Calculated properties

With GGA-PBEsol, we obtain for Sc₆Sn₂Si in P6̄2m a volume of 22 Å³/atom.